DFT results

Compound; Space group; Case; Method; Remark; Result
a shorted capacitor of wurtzite Zn0.67Mg0.33O (0001) between Pt(111) electrodes; -; 8 cation planes thick, ordered alloy with zigzag chains of the rarer cation, fcc Pt strained to fit the film, abrupt single-domain model, at the interface that the polarization points away from; r2SCAN+rVV10; not checked against measurements; "distance between the film's outermost cation plane and the first electrode plane 2.68 Å; buckling of the first electrode layer 0.26 Å; σ_Bader (electrode half next to the interface) 1.77 e/nm²; mean QTAIM charge of the outermost O atoms in the film -1.23 e; signed distance from the film's outermost cation plane to its outermost oxygen atom (outward positive) 0.55 Å"
fluorinated MgO(111) surface (13.1 bridging F/nm²) after substitution of 6.6 O/nm² with 2 F per O; -; 0.92 nm² cell; r2SCAN+rVV10; a rebuilt layer, which a real surface needn't reach; "highest occupied energy level in the top half of the slab with respect to vacuum -8.66 eV; E_LUMO − E_vac for the upper half of the slab -2.81 eV"
gas-phase reaction Al(CH3CH(CH2)CH3)2Cp → Al(CH3CH(CH2)CH3)2 + Cp; -; -; CCSD(T)//PBE0-D3(BJ); not checked against measurements; enthalpy change for the reaction at 298 K 338.9 kJ/mol
thermal atomic layer deposition of Mo on Mo(110) from MoO2Br2 and Zn(C2H5)2, with MoO2Br2 dosed first; -; doses: 10 Pa for 2 s then 100 Pa for 10 s, with 5 s purges; a mean-field microkinetic model on rev-vdW-DF2 (worse than guessing on published processes); "this model missed its lab check; saturation is unsure, as dense layers rebuild the surface; no growth of Mo, with solid C favoured; that may be false, as this functional puts deposition too far uphill; not yet steady"; net Mo loading per cycle at T = 400 °C 0.00 atoms/nm²
neutral Cl atom interacting with a neutral Xe atom in vacuum; -; lowest electronic state found, relative to the separate atoms; scalar-relativistic MP2; not checked against measurements; "interaction potential at an internuclear distance of 0.9 Å 256.2 eV; interaction potential at an internuclear distance of 1 Å 176.6 eV; interaction potential at an internuclear distance of 1.1 Å 122.9 eV; interaction potential at an internuclear distance of 1.2 Å 84.69 eV; interaction potential at an internuclear distance of 1.3 Å 57.68 eV; interaction potential at an internuclear distance of 1.4 Å 39.27 eV"
[InCl3(H2O)3](aq) (distorted Oh, singlet) → [InCl3(H2O)2](aq) (TBP, singlet); -; balanced by liquid water; PBE0-D3(BJ)/SMD//B3LYP-D4 with no outer waters; not checked against measurements; ΔG⦵ at 25 °C -2.4 kJ/mol
wurtzite AlN with 16.7% Mg and 16.7% Hf on the cation sublattice; -; (0001) film at +3% biaxial strain, one quasi-random Al32Mg8Hf8N48 cell, single domain; r2SCAN; the same calculation in r2SCAN+rVV10 missed its lab check; effective piezoelectric coefficient d33,f of a clamped film along the film normal 21.89 pm/V
gas-phase dissociative ionization e⁻ + TaCl4(NMe2) → TaCl3(NMe2) + Cl⁺ + 2 e⁻; -; -; ωB97M-V//ωB97X-D3(BJ); not checked against measurements; 0 K thermochemical threshold energy 16.70 eV
wurtzite GaN; P63mc; Cu on Ga's site, net spin 1 μB at charge -1 and 0 μB at charge -2; HSE06; such energies were too low in their lab check; "vertical absorption energy for exciting an electron from the defect at charge -2 to the conduction band 0.82 eV; vertical emission energy for radiative capture of a hole by the defect in charge state -2 2.39 eV"
ferroelectric NbLiO3; R3c, no. 161; B substitutional on Li; HSE06; -; "ZPL for capture of a valence-band hole (initial charge state +1) 4.29 eV; relaxation energy for hole capture in charge state +1 0.88 eV; average phonon energy ⟨ħω⟩ for hole trapping at a defect of charge +1 91 meV; HR factor S, lower limit (h⁺ capture, charge state +1) 9.7; classical energy barrier for hole capture by multiphonon emission at charge +1 3.28 eV; PL peak position for radiative hole capture by the +1 charge state 3.40 eV"
the gas-phase dissociation Hguan → (CH3)2NC(NH)NCH(CH3)2 + iPr; -; parent molecule: N,N'-diisopropyl-N'',N''-dimethylguanidine; ωB97M-V//ωB97X-D3(BJ); not checked against measurements; BDE at 0 K 3.33 eV
reaction [TaO(C2H4NO2)(OH)2(H2O)](aq) ⇌ [TaO(C2H4NO2)(OH)3]⁻(aq) + H⁺(aq); -; ligand, in any protonation state: glycinate; ωB97M-V/SMD//B3LYP-D4 with no outer waters and a literature proton hydration energy; "this method missed its lab check; the method's mean absolute error on like measurements is 4.1 log units"; "pKa value at 25 °C 4.1; standard free energy of reaction (ΔG°_r, 25 °C) 23.3 kJ/mol"
pyrrole adsorbed on bare CoSi2(111), ending in a Si-Co-Si trilayer; -; coverage 0.91 per nm², intact; r2SCAN+rVV10; not checked against measurements; energy of adsorption, negative when adsorption is favorable -0.93 eV
cuprite Cu2O; -; N substitutional on O; HSE06; not checked against measurements; "highest stable charge state 1 e; minimum stable charge state -1 e"
substitutional Zn on the W site in amorphous W2N; -; mean over sites; r2SCAN; "not checked against measurements; a learned potential made the glass"; ΔE_sub, reference: bulk Zn, bulk W 0.17 eV
an O vacancy with added F near the interface of amorphous Al2O3 on amorphous InGaZn4O7; -; 0.1 Å into the amorphous Al2O3 from interface 1; HISS; "one site in one model; shallow levels aren't counted"; charge state stable throughout the band gap of amorphous InGaZn4O7 1 e
2L SnSe2 with antiparallel AbC-AcB stacking order; -; under a vertical pressure of 4 GPa, sites lettered from the bottom, anions in capitals; optB86b-vdW; not checked against measurements; "electrostatic potential offset between vacuum plateaus (top minus bottom) 54.8 mV; frequency of the shearing vibration between rigid layers 29.8 cm-1; out-of-plane rigid-layer mode frequency 47.9 cm-1; average electrostatic potential at the top-layer atoms relative to the bottom-layer atoms 61.4 mV"
CuYP2; P4/nmm, no. 129; r2SCAN structure; r2SCAN + Boltzmann transport with a constant mean free path; "this method missed its lab check; the mean Hall coefficient's sign depends on the scattering that is assumed; so anisotropic that a polycrystal's value can lie far from the mean; numerically unsure, as it hardly conducts in one direction"; "ordinary Hall effect (OHE) coefficient in a weak a-axis magnetic field at 295 K (negative for electrons) 1.23 ×10⁻¹⁰ m³/C; ordinary Hall resistivity per unit field ρH/B at 295 K for weak B along c (negative for electron-like conduction) 2.04 ×10⁻¹⁰ m³/C; directional mean of the ordinary Hall coefficient for ωcτ ≪ 1 at 295 K (RH < 0 for electrons) 1.50 ×10⁻¹⁰ m³/C"
rutile TiO2; -; (100) film strained 25% of the way to the lattice of WO2, space group Pnnm; DD-PBE0 on r2SCAN+rVV10 geometries; not checked against measurements; calculated energy band gap 3.06 eV
Pca2₁ HfO2 with Gd on 3.12% and Nb on 3.12% of the cation sites; -; stress-free, one quasi-random Hf30GdNbO64 cell, lowest unconstrained path found for polarization reversal in 32 formula units; HSE06 on r2SCAN+rVV10 geometries; 4f levels left out; calculated energy band gap (at the transition state) 4.68 eV
Si(111) whose top-layer Si atoms each carry one H; -; etch step (*Si)SiHF2 + HF(g) → *SiH + SiHF3(g) (HF breaking the last Si-Si back bond), 1.15 nm² cell; HSE06-D3(BJ)//r2SCAN+rVV10; r2SCAN+rVV10 missed its lab check on barriers; "ΔE‡ relative to the adsorbed state 1.55 eV; transition-state energy relative to the separated reactants 1.30 eV; energy barrier of the back reaction from the adsorbed products 2.66 eV"
clean (0001) surface of cobalt; -; "C atom (bonded to O and Mo; one of 3 alike) of intact adsorbed Mo(CO)6, coverage 1.19 per nm²"; RPBE ΔSCF on r2SCAN+rVV10 geometries; "its lab check passed, but had no case like this; at best metastable, as a reacted form is lower"; C 1s core-level binding energy relative to EF (calibrated against one experimental peak) 285.67 eV
first activated complex formed as HF splits the silicon–germanium bond of Si(OH)3-GeH3 (a cluster mimicking SiGe) in aqueous solution; -; "3 further explicit waters, etchant at 1 mol/L, associative path; at this point: Si-F forms and 2 H transfers"; ωB97M-V/SMD//B3LYP-D4; -; "Si-Ge Wiberg bond order (bond to the leaving group) 0.85; intrinsic atomic orbital (IAO) charge on the Si center 1.58 e; net atomic charge of the leaving Ge from IAO population analysis 0.10 e; WBI(Si–F, forming) 0.33"
gas-phase silyl group transfer between BCl3 and Si2H6 producing BCl2SiH3 and SiH3Cl; -; -; transition-state theory with Eckart tunneling on PW6B95-D3(BJ)//ωB97X-D3(BJ); not checked against measurements; "log₁₀ of the rate coefficient in cm³ molecule⁻¹ s⁻¹ at 100 °C in the high-pressure limit -34.7; log₁₀ of the rate coefficient in cm³ molecule⁻¹ s⁻¹ at 200 °C in the high-pressure limit -30.4; log₁₀ of the rate coefficient in cm³ molecule⁻¹ s⁻¹ at 300 °C in the high-pressure limit -27.6; log₁₀ of the rate coefficient in cm³ molecule⁻¹ s⁻¹ at 400 °C in the high-pressure limit -25.6"